Computed values

DFT-r2SCAN gives Mn<sub>3</sub>Sc<sub>4</sub>Cr<sub>2</sub>O<sub>12</sub> (I4<sub>1</sub>/amd) a ΔH<sub>f</sub> of -3.0 eV atom⁻¹.
DFT-r2SCAN gives the (01-12) surface of AgPaO3 (R-3c) an ionisation energy of 6.2 eV.
DFT-r2SCAN predicts that Sr<sub>12</sub>Pd<sub>12</sub>Ag<sub>12</sub>Zn<sub>8</sub>Ga (Pm-3m) has a bulk modulus K of 64 GPa.
DFT-r2SCAN predicts that KTa<sub>4</sub>Si<sub>8</sub>N<sub>16</sub> (P-6m2) has a cell volume per atom of 13 A^3/atom.
DFT-r2SCAN gives Mg<sub>4</sub>CrRhV<sub>6</sub>O<sub>16</sub> (R-3m) a shear modulus of elasticity of 66 GPa and a Young's modulus of elasticity of 175 GPa.
HSEsol gives Ag<sub>6</sub>Re<sub>2</sub>O<sub>8</sub>TeSe (P2<sub>1</sub>) a calculated band gap of 1.9 eV.
DFT-r2SCAN gives Ba<sub>2</sub>FeTiO<sub>6</sub> (I4/mmm) a site magnetic moment (max.) of 3.00 Bohr magnetons, a saturation magnetic polarisation J<sub>s</sub> of 0.00 T and a ferromagnetic stabilization energy relative to the lowest competing magnetic order of -15 meV per magnetic atom.
DFT-r2SCAN gives RhPdCu<sub>2</sub>ZnAl<sub>3</sub> (P4/nmm) a cell volume per atom of 13 A^3/atom.
DFT-HSE06 predicts that AuScS<sub>2</sub> (R-3m) has a total magnetic moment per atom of 0.0 μB per atom.
r²SCAN+D4 predicts that ZrSb<sub>3</sub> (Pmc2<sub>1</sub>) has a total magnetic moment per atom of 0.0 μB per atom.
DFT-r2SCAN gives Y<sub>3</sub>W<sub>2</sub>SbO<sub>12</sub> (010) (Pc) a surface energy per unit area of 1.2 J/m2.
r²SCAN+rVV10 gives GeNb<sub>3</sub>S<sub>6</sub> (R-3c) a mean specific surface energy of the Wulff polyhedron of 0.59 J/m2, a surface area fraction of the dominant form on the equilibrium crystal shape of 65 %, a flatness of the equilibrium crystal shape of 4.13, an elongation of the Wulff polyhedron of 1 and a formation energy of a 5 nm nanoparticle of -1.013 eV atom⁻¹.
DFT-r2SCAN gives Ni<sub>15</sub>Ir<sub>8</sub>B<sub>6</sub> (Fm-3m) a site magnetic moment (max.) of 1.02 Bohr magnetons, a saturation magnetic polarisation J<sub>s</sub> of 0.38 T and a magnitude of the spin polarization at the Fermi level of 59 %.
DFT-r2SCAN gives TaCoSi (100) (F-43m) (NSP calculation) a surface energy per unit area of 3.2 J/m2.
DFT-r2SCAN gives Cu<sub>3</sub>Sc<sub>2</sub>AlO<sub>6</sub> (R-3c) a cell volume per atom of 12 A^3/atom.
r²SCAN+rVV10 gives KPtVO4 (P42/mnm) a ρ of 4.81 g/cm³ and a cohesive energy E<sub>c</sub> of 5.16 eV atom⁻¹.
r²SCAN+rVV10 predicts that SrTh<sub>2</sub>BiSb<sub>2</sub> (P-3m1) has an average vacancy-set energy of 2.35 eV.
r²SCAN+U+rVV10 predicts that TlNi<sub>2</sub>GeO<sub>3</sub>(AsO<sub>4</sub>) (R-3) has a ρ of 6.27 g/cm³.
a fit to the RPA's screening (on r²SCAN's bands) predicts that ZnGa<sub>2</sub>SiAs<sub>4</sub> (I-42m) has an inverse range of the dielectric screening of 1.21 Å⁻¹.
DFT-r2SCAN gives the (001) surface of RbV4O10 (Cmcm) an electron work function of 5.3 eV.
derived from HSE06, and from the study of doping limits (r²SCAN, against HSE06's band edges) predicts that Li2Mg5Ga4Te12 (I-4) has an energy difference between the n-type and p-type doping limits of 0.70 eV.
DFT-r2SCAN predicts that CeNiIn2 (Cmcm) has a bulk modulus K of 71 GPa.
the study of doping limits (r²SCAN, against HSE06's band edges) predicts that Zn<sub>2</sub>W<sub>3</sub>O<sub>8</sub> (P6<sub>3</sub>mc) has a p-type pinning level E<sub>pin</sub> − E<sub>VBM</sub> of 0.34 eV and an E<sub>CBM</sub> − E<sub>pin</sub> for n-type doping of 0.32 eV.
DFT-r2SCAN gives Cd<sub>4</sub>Ta<sub>2</sub>O<sub>9</sub> (100) (P2<sub>1</sub>/c) a surface energy per unit area of 1.1 J/m2.